Computed values

Task: estimate the optB88-vdW//rev-vdW-DF2 result for the dissociation step *Ir(CH₂CHCH₂)₃ → *Ir(CH₂CHCH₂)₂ + *CH₂CHCH₂ on O/Ir(111) with 5.0 O atoms per nm² already on the surface (slab area 1.61 × 10⁻¹⁴ cm² per cell) (remark: the same calculation in rev-vdW-DF2 missed its lab check on clean surfaces' barriers; any barrier to entering the layer is left out; DFT didn't follow the whole path).
Answer: ETS − E(gas-phase reactant) -1.26 eV

Q: What does optB88-vdW//rev-vdW-DF2 give for the reaction Ru(PhEt)(chd)* → Ru(chd)* + PhEt* on Ru(10-15) precovered with 5.9 CO per nm² (1.69 nm² cell, PhEt: ethylbenzene, chd: 1,3-cyclohexadiene) (remark: the same calculation in rev-vdW-DF2 missed its lab check on clean surfaces' barriers)?
A: The ETS − E(gas-phase reactant) is -4.23 eV.